Simulation summary

Formula & System & Functional & Remark & Result \\
\hline
F adatom on the mixed Ni/Si-terminated NiSi(010) surface & cell convention b < a < c, F, 1.7 nm⁻², minimum-energy site & rev-vdW-DF2 & this method missed its lab check on pure metals & adsorption energy of F referenced to gaseous HF minus ½ H2, negative if exothermic -1.57 eV \\
atomic S on the Si-terminated MnP-type RhSi(011) surface & cell convention b < a < c, S, 1.3 nm⁻², minimum-energy site & r2SCAN+rVV10 on rescaled rev-vdW-DF2 geometries & the same calculation in rev-vdW-DF2 missed its lab check on pure metals & energy change on adsorbing one sulfur atom from gaseous H2S, leaving H2 in the gas phase (negative if energy is released) -1.04 eV \\
atomic S on the stepped Mo(321) surface & 1.8 S atoms per nm², energetically preferred site & rev-vdW-DF2 & this method missed its lab check on pure metals & energy change on adsorbing one sulfur atom from gaseous H2S, leaving H2 in the gas phase (negative if energy is released) -2.96 eV \\
clean AlSb(110) & reaction GaCH3(g) → GaCH3* (adsorption of a growth species), 1.61 nm² cell & HSE06-D3(BJ)//r2SCAN+rVV10 & not checked against measurements & adsorbate binding energy Eb (negative if bound) -1.89 eV \\
atomic S on the Al-terminated γ-TiAl(110) surface & indices of the four-atom cell, 1.5 S atoms/nm², most stable site & r2SCAN+rVV10 on rescaled rev-vdW-DF2 geometries & the same calculation in rev-vdW-DF2 missed its lab check on pure metals; the slab may have a lower magnetic state & energy change on adsorbing one sulfur atom from gaseous H2S, leaving H2 in the gas phase (negative if energy is released) -2.28 eV \\
S* on Rh(110) & 1.6 S atoms per nm², energetically preferred site & r2SCAN+rVV10 on rescaled rev-vdW-DF2 geometries & the same calculation in rev-vdW-DF2 missed its lab check on pure metals & energy change on adsorbing one sulfur atom from gaseous H2S, leaving H2 in the gas phase (negative if energy is released) -2.55 eV \\
one N2 molecule on free-standing monolayer h-BN with a ten-atom, two-ring pore whose 8 edge atoms are each terminated by one H & two-sided asymmetry of the relaxed defect, with one side defined as upper & r2SCAN+rVV10 & r2SCAN+rVV10 missed its lab check on the few such cases measured & adsorption energy (in its physisorption well on the upper side on the way in, negative if bound) -0.116 eV; barrier to pass through the sheet from its deepest physisorption well 0.32 eV \\
clean InN(10-10) surface & reaction InCH3(g) → InCH3* (adsorption of a growth species), surface cell area 1.61 nm² & HSE06-D3(BJ)//r2SCAN+rVV10 & not checked against measurements & adsorbate binding energy Eb (negative if bound) -2.67 eV \\
atomic C on the Si-terminated C49-TiSi2(021) surface & axes a < c < b, 1.2 C atoms/nm², most stable site & BEEF-vdW on rescaled rev-vdW-DF2 geometries & the same calculation in rev-vdW-DF2 missed its lab check on pure metals; the real surface would probably be partly covered by its own adatoms & energy of adsorption per C atom from CH4 gas, releasing 2 H2 to the gas phase (negative for an exothermic reaction) 1.37 eV \\
one H2 molecule on free-standing monolayer 1H-MoSe2 with O in place of one Se of the upper face & - & r2SCAN+rVV10 & r2SCAN+rVV10 missed its lab check on the few such cases measured & E_ads in the upper-side physisorption well (negative = bound) -0.087 eV \\
F* on W(100) & 1.2 F atoms per nm², energetically preferred site & r2SCAN+rVV10 on rescaled rev-vdW-DF2 geometries & the same calculation in rev-vdW-DF2 missed its lab check on pure metals & adsorption energy of F referenced to gaseous HF minus ½ H2, negative if exothermic -1.91 eV \\
atomic N on the Si/Ti-terminated Ti5Si3(0001) surface & 2.1 N atoms/nm², most stable site & rev-vdW-DF2 & this method missed its lab check on pure metals & energy of adsorption per nitrogen atom from NH3 gas with 3/2 H2 gas given off (negative for an exothermic process) -1.73 eV \\
S adsorbed on Sc-terminated ScSi(010) & lattice axes ordered c < a < b, 1.7 S/nm², energetically most favourable site & rev-vdW-DF2 & this method missed its lab check on pure metals & energy change on adsorbing one sulfur atom from gaseous H2S, leaving H2 in the gas phase (negative if energy is released) -2.27 eV \\
clean InSb(110) & reaction GaCH3(g) → GaCH3* (adsorption of a growth species), 1.80 nm² cell & r2SCAN+rVV10 & not checked against measurements & adsorbate binding energy Eb (negative if bound) -1.57 eV \\
clean InAs (111)B substrate with the (2×2) surface structure & reaction Sb2(g) → Sb2* (adsorption of a growth species), surface cell area 1.92 nm² & RPBE//r2SCAN+rVV10 & not checked against measurements; a bond of the slab itself opens & adsorbate binding energy Eb (negative if bound) -0.42 eV \\
S adatom on the mixed Al/Ru-terminated RuAl(110) surface & 1.3 S atoms per nm², energetically preferred site & BEEF-vdW on rescaled rev-vdW-DF2 geometries & the same calculation in rev-vdW-DF2 missed its lab check on pure metals & energy change on adsorbing one sulfur atom from gaseous H2S, leaving H2 in the gas phase (negative if energy is released) -2.00 eV \\